amorphous InGaZnO4 with a low mass density of 5.24 g cm⁻³, Zn atom (bonded to 5 O; 2.51 Å from the defect) at interstitial H (charge -1; as a hydroxyl; nearest metals Zn at 2.5 Å, Ga at 2.5 Å, In at 2.6 Å, In at 2.7 Å and Zn at 3.0 Å) by LAK on r2SCAN geometries (remark: such values missed their lab check; a learned potential made the glass; metals trap two of the electrons, and in HSE06 such forms are almost never as stable as charge +1; includes a lasting rearrangement of the glass) → ⁶⁷Zn quadrupolar coupling constant C_Q 22.0 MHz